Ga-Zn-O in the amorphous phase (Ga:Zn at. ratio 5:1), O atom (neighbours Ga at 1.83 Å (which has 4 O), Ga at 1.92 Å (4 O), Zn at 1.98 Å (4 O); 2.48 Å from the defect) at an O vacancy holding one H (charge +1; as H on metal; the missing O was bonded to 3 Ga; nearest metals Ga at 1.8 Å, Ga at 2.3 Å, Ga at 3.1 Å, Zn at 3.1 Å and Ga at 3.5 Å) by r2SCAN ΔSCF (remark: not checked against measurements; a learned potential made the glass; without the cell's charged background, about 0.2 eV higher per unit of positive charge) -> ΔBE(O 1s) relative to the O mean in the defect-free film 0.21 eV
amorphous In-Ga-Zn oxide (In:Ga:Zn = 2:1:3), O atom (neighbours Ga at 1.87 Å (which has 4 O), Zn at 1.96 Å (4 O), In at 2.12 Å (5 O), Zn at 2.20 Å (5 O); 2.83 Å from the defect) at an O vacancy holding one H (charge +1; as H on metal; the missing O was bonded to 2 In and 1 Ga; nearest metals In at 2.1 Å, In at 2.3 Å, Ga at 2.7 Å, Zn at 3.0 Å and Ga at 3.2 Å) by r2SCAN ΔSCF (remark: not checked against measurements; a learned potential made the glass; includes a lasting rearrangement of the glass; without the cell's charged background, about 0.2 eV higher per unit of positive charge) -> ΔBE(O 1s) relative to the O mean in the defect-free film 0.15 eV
non-crystalline ZrO₂ layer over a non-crystalline Al₂O₃ underlayer, O atom (bonded to 4 Zr at 2.11 to 2.50 Å; 2.1 Å from the defect's centre; 4.4 Å into the amorphous ZrO2 from the interface) at an O vacancy (charge +2; 5.5 Å into the amorphous ZrO2 from the interface) in a stack by HSE06 ΔSCF (remark: atoms' shifts narrowly missed their lab check; one small model of the interface; includes a wider rearrangement of the stack) -> O 1s BE shift (reference: mean peak position inside the amorphous ZrO₂, defect absent) 0.70 eV
α-cristobalite SiO₂(101) surface with 4.9 NH₂ groups per nm², O atom (bonded to N and Si of the surface) of reacted atomic O (turned into H2NO (with NH2 from the slab, on Si)), areal coverage of 0.61 per square nanometer by HSE06 ΔSCF on r2SCAN+rVV10 geometries (remark: not checked against measurements; one of several forms of this termination; the surface is metastable, as it has a lower form; other products may be lower) -> O 1s XPS peak shift in binding energy, referenced to O with 2 bonded H neighbours in H₂O vapour -2.76 eV
monoclinic ZrO₂, Sc_Zr–F_O, charge 0, on the O site with 3 Zr at 2.05 to 2.16 Å, atom: O with 3 Zr at 2.13 to 2.25 Å and 1 Sc at 2.18 Å, 2.2 Å from the defect by r2SCAN ΔSCF (remark: such values missed their lab check) -> ΔEB(O 1s) relative to the same site in the perfect lattice -0.24 eV, O 1s XPS chemical shift vs. the mean of all oxygen sites in the defect-free crystal -0.02 eV, initial-state contribution to the O 1s core-level shift relative to the same site in the perfect crystal -0.24 eV, final-state contribution to the O 1s core-level shift relative to the same site in the perfect crystal 0.00 eV
hydroxylated hexagonal La₂O₃(0001) (10.0 OH/nm²), O atom (in CHO2; bonded to C, and to La of the surface; accepting an H bond from O) of the adsorbed product of the step OH* + HCOOH → O2CH* + H2O, areal coverage of 0.83 per square nanometer by r2SCAN ΔSCF on r2SCAN+rVV10 geometries (remark: not checked against measurements; one of several forms of this termination; the surface is metastable, as it has a lower form; the product may have lower forms; a little less sure, as it converged slowly) -> O 1s BE shift (reference: O attached to C in HCOOH vapor) -2.98 eV, screening contribution to the O 1s binding energy shift with respect to O bound to C in gaseous HCOOH -1.98 eV
amorphous Ga-Zn oxide (Ga:Zn = 1:1), O atom (neighbours Ga at 1.85 Å (which has 4 O), Ga at 1.96 Å (5 O), Zn at 2.01 Å (4 O), Ga at 2.18 Å (5 O)), defect-free, quenched sample 5 by HSE06 ΔSCF on r2SCAN geometries (remark: not checked against measurements; a learned potential made the glass) -> ΔBE(O 1s) relative to the O mean in the defect-free film 0.26 eV
clean (001)-oriented monoclinic HfO₂ surface, O atom (bonded to C, and to 2 Hf of the surface) of intact adsorbed Mo(CO)6, areal coverage of 0.95 per square nanometer by PBEsol ΔSCF on r2SCAN+rVV10 geometries (remark: not checked against measurements; the surface is metastable, as it has a lower form; a bond of the surface opens) -> shift in O 1s binding energy from O bonded to C in gaseous hexacarbonylmolybdenum -2.40 eV